Computed values

Q: What does RPBE give for a regular Si-Si bond near the SiO$_{2}$/strained-Si$_{0.75}$Ge$_{0.25}$(001) interface (lattice-matched in plane to Si) (1.6 Å into the Si0.75Ge0.25 from interface 1, total charge 0, reaction: Si-Si + HF → Si-F + H-Si) (remark: one path at one site in one model; the products have a lower arrangement; not checked against measurements)?
A: The reverse barrier is 1.35 eV and the reaction energy (final less initial state) is 0.58 eV.

Task: estimate the RPBE result for a three-Ga-backed N dangling-bond trap near SiO$_{2}$ on polar-face GaN (0.8 Å into the GaN from interface 2, the N face, (000-1), of GaN against SiO2, total charge 0, reaction: N• + H2 → N-H + H) (remark: one path at one site in one model; no saddle lies above both ends; not checked against measurements).
Answer: reverse barrier 0.55 eV